Simulation summary

[LDA on r2SCAN geometries] indium monoantimonide (F-43m), intrinsic-type stacking fault on the (111) plane: −eΔφ across the fault, going toward the cation face (φ = electrostatic potential) = -0.007 eV
[LDA on r2SCAN geometries] boron monoarsenide (F-43m), (111) coherent twin boundary, rotation twin, in-plane biaxial strain of −2%: −eΔφ across the fault, going toward the cation face (φ = electrostatic potential) = -0.019 eV
[HSE06 on r2SCAN geometries] beryllium monoxide (P6_3mc), (0001) I2 intrinsic stacking fault, 3% compressive strain normal to the plane, including the work done against the constant normal stress: −eΔφ across the fault, going toward the cation face (φ = electrostatic potential) = -0.367 eV
[PBEsol on r2SCAN geometries] indium monophosphide (F-43m), (111) coherent twin boundary, rotation twin, in-plane biaxial strain of −2%: −eΔφ across the fault, going toward the cation face (φ = electrostatic potential) = 0.004 eV
[PBEsol on r2SCAN geometries] carborundum (F-43m), (111) coherent twin boundary, ortho-twin: −eΔφ across the fault, going toward the cation face (φ = electrostatic potential) = 0.122 eV
[LDA on r2SCAN geometries] aluminium nitride (P6_3mc), (0001) I2 intrinsic stacking fault, 3% out-of-plane tensile strain, with work against the resulting constant stress counted in the energy: −eΔφ across the fault, going toward the cation face (φ = electrostatic potential) = -0.404 eV
[PBEsol on r2SCAN geometries] aluminium antimonide (F-43m), (111) coherent twin boundary, rotation twin, in-plane biaxial strain of −2%: −eΔφ across the fault, going toward the cation face (φ = electrostatic potential) = 0.000 eV
[PBEsol on r2SCAN geometries] cadmium(II) selenide (F-43m), intrinsic-type stacking fault on the (111) plane: −eΔφ across the fault, going toward the cation face (φ = electrostatic potential) = 0.045 eV